the step in which adsorbed CHCHC and adsorbed O react to give adsorbed CCHC and adsorbed OH on Ru(0001) was studied in harmonic transition-state theory on rev-vdW-DF2 (remark: this method missed its lab check on barriers), where its base-10 logarithm of the per-site forward rate constant in s⁻¹ at 200 °C and unit coverages equals -3.8, its base-10 logarithm of the per-site forward rate constant in s⁻¹ at 300 °C and unit coverages equals -0.8, its base-10 logarithm of the per-site forward rate constant in s⁻¹ at 400 °C and unit coverages equals 1.4 and its log10 of the backward rate constant in site⁻¹ s⁻¹ at 300 °C and unit coverages equals 5.7. Within rev-vdW-DF2 with HSE06 band edges, an iodine atom occupying an arsenic lattice site in gallium arsenide (GaAs) (chemical potentials referenced to the elemental phases) (remark: not converged with the cell's size; not checked against measurements) is found to have a formation energy for E_F in the middle of the band gap of 1.74 eV and an equilibrium charge state for a mid-gap Fermi level of 2 e. Within ωB97M-V//PBE0-D3(BJ), the gas-phase reaction InMe2(nPr) → InHMe2 + propene (remark: not checked against measurements) is found to have an enthalpy of activation at 298 K (one step) of 142.2 kJ mol⁻¹, a single-step Gibbs free energy barrier at 298 K and 1 bar of 148 kJ mol⁻¹, a single-step Gibbs free energy barrier at 500 K and 1 bar of 151 kJ mol⁻¹ and a single-step Gibbs free energy barrier at 700 K and 1 bar of 152 kJ mol⁻¹. An O atom (bonded to 1 In, 1 Ga and 1 Zn; to 1 In, 1 Ga and 2 Zn without the defect; 2.65 Å from the defect) at interstitial H (charge -1; as H on metal; nearest metals Zn at 1.7 Å, Zn at 1.7 Å, Zn at 2.9 Å, Ga at 3.0 Å and Zn at 3.3 Å) in amorphous In-Ga-Zn-O (In:Ga:Zn = 1:3:6) was studied in r2SCAN (remark: not checked against measurements; a learned potential made the glass; usually not the lowest form at this charge; includes a lasting rearrangement of the glass; without the cell's charged background, about 0.2 eV higher per unit of positive charge; with the core hole its sign may differ), where its ΔE_B(O 1s, initial state) with respect to the pristine-film O average equals -0.22 eV and its initial-state chemical shift of the O 1s XPS binding energy from the same atom's defect-free value equals -0.15 eV. Within transition-state theory on PBE0-D3(BJ) with Lindemann falloff, the gas-phase reaction Al(CH2CHCH2)(CH3)2 → AlH(CH3)2 + CH2CCH2 (remark: the same calculation in ωB97M-V missed its lab check on main-group rates; the saddle lies below the separated products; a bond opens before this saddle, over an unknown barrier) is found to have an upper bound on the rate constant as log10(k/s⁻¹), 300 °C, 100 Pa N2 of -3.8. The reaction [C4H9S]* + AlCl3 → Cl* + [C4H9S]AlCl2* at a full inhibitor layer of butanethiol (bound by BuSH → C4H9S* + ½ H2; 6.1 per nm²), less one molecule per cell, on bare Cu(111) (1.48 nm² cell) was studied in r²SCAN+rVV10 (remark: not checked against measurements), where its reaction energy from the separated reactants to the adsorbed products equals -1.00 eV and its overall reaction energy, separated reactants to separated products equals 1.02 eV. Within r2SCAN, interstitial silicon in zinc selenide (ZnSe) (remark: the guest may have taken a host atom's site) is found to have a nearest-neighbour Si–Se distance, charge state +4 of 2.30 Å. LuH⁺ formation from gas-phase LuH2 (e⁻ + LuH2 → LuH⁺ + H + 2e⁻) was studied in CCSD(T)//ωB97X-D3(BJ) (remark: not checked against measurements), where its 0 K thermochemical limit for the reaction equals 8.89 eV.